Simulation summary

Compound & Case & Functional & Remark & Result \\
\hline
NH3-mediated Si–O bond scission in the SiO2 model cluster SiF3-OSi(OH)3 in water & 3 further explicit waters, etchant at 1 mol/L, associative path & LC-ωPBE-D3(BJ)/SMD//B3LYP-D4 & this method missed its lab check; in ωB97M-V/SMD it lies below a neighboring minimum, so is no barrier from that side & G_rel of the 3rd TS (2 H transfers, T = 25 °C, separated reactants as reference) 4.9 kJ mol⁻¹; ΔG(TS4) vs. separated reactants (H transfer, 25 °C) 1.6 kJ mol⁻¹ \\
N2H4* → NH2NH* + H* on Hf/N-terminated HfN(100) & - & rev-vdW-DF2 & not checked against measurements; the program warned about an electronic state & reaction energy E_rxn, non-interacting separate adsorbates -0.71 eV \\
Cr single atom on freestanding 1H-MoS2 (monolayer) with a 21.8° tilt grain boundary of 5-7 dislocation cores and S-S bonds & - & rev-vdW-DF2 on r²SCAN+rVV10 geometries & not checked against measurements; assumes that the spin changes freely; leaving the opening costs more & out-of-plane migration barrier through the layer, starting at the deepest site 1.48 eV \\
bare copper(111) & MoCl5 adsorbed on a full inhibitor layer of butanethiol (bound by BuSH → C4H9S* + ½ H2; 6.1 per nm²), less one molecule per cell,, 1.48 nm² cell & transition-state theory on optB88-vdW//r²SCAN+rVV10 & not checked against measurements; each molecule is taken to wait as the bound ion; it binds more strongly between the inhibitors; the adsorbed precursor is ionized, so this holds only at about one per cell; with estimated vibrations & Arrhenius parameter Ea of molecular desorption at 400 °C 1.51 eV; log10 of the rate coefficient for molecular desorption in s⁻¹ at 250 °C 2.3; log10 of the rate coefficient for molecular desorption in s⁻¹ at 400 °C 5.6; log10 of the rate coefficient for molecular desorption in s⁻¹ at 550 °C 7.6 \\